Simulation summary

| crystal | symmetry | case | theory | remark | result |
|---|---|---|---|---|---|
| monoclinic HfO2 | P21/c | Ta on Hf's site next to interstitial H, charge 0, atom: Ta with 1 H at 1.73 Å and 7 O at 1.97 to 2.29 Å, part of the defect | r²SCAN ΔSCF | such values missed their lab check, which had only other elements; the frozen core may make Ta's shifts 10 to 20% too large | Ta 4f binding energy minus that of tantalum substituting for hafnium in charge state +1 -1.14 eV; initial-state term of ΔEB(Ta 4f) (reference: Ta on the Hf site, defect charge +1) -1.05 eV; final-state contribution to the Ta 4f core-level shift relative to Ta on the Hf site in charge state +1 -0.09 eV |
| 2H-tungsten diselenide | - | nitrogen–tantalum defect pair (N_Se–Ta_W), 2H polytype, at the measured lattice, charge 0, atom: Ta with 1 N at 2.02 Å and 5 Se at 2.58 to 2.62 Å, part of the defect | HSE06 ΔSCF on r²SCAN geometries | such values missed their lab check, which had only other elements; the frozen core may make Ta's shifts 10 to 20% too large | Ta 4f binding energy minus that of tantalum substituting for tungsten in charge state -1 0.56 eV |